First-principles data

When HCOOH* dissociation to COOH* + H* on Cl/Ir(111) with 7.8 Cl atoms/nm² (periodic surface cell of 1.03 square nanometres) is calculated with harmonic transition-state theory on r²SCAN+rVV10//rev-vdW-DF2 (remark: the same calculation in rev-vdW-DF2 missed its lab check on clean surfaces' barriers; the layer rearranges into a higher form than its reference, and a lower one may exist; the search may have missed a lower arrangement of the layer), the log10 of the forward rate constant in s⁻¹ at 200 °C is 6.1, the log10 of the forward rate constant in s⁻¹ at 300 °C is 6.8, the log10 of the forward rate constant in s⁻¹ at 400 °C is 7.3, the log10(k_rev/s⁻¹) at 300 °C, per site at unit coverages is 4.8 and the log10 of the unblocked reaction probability per gas-surface encounter at 300 °C (no blocking by the layer) is -5.9.

We ran harmonic transition-state theory on rev-vdW-DF2 on the reaction Ru(cymene)(chd)* → Ru(cymene)* + chd* on Ru(10-15) precovered with 11.8 H per nm² (1.69 nm² cell, chd: 1,3-cyclohexadiene, cymene: p-cymene) (remark: this method missed its lab check on clean surfaces' barriers; an adsorbate's ring lies on the surface, and has nearly left its metal; an adsorbed state may be short-lived; it may split as it lands; the barrier may be far too high, as the path may not begin at the reactant's lowest pose; may be too fast, as any rise to the separated fragments isn't counted) and found that its log10 of the forward rate constant in s⁻¹ at 200 °C is 10.1, its log10 of the forward rate constant in s⁻¹ at 300 °C is 10.7 and its log10 of the forward rate constant in s⁻¹ at 400 °C is 11.1.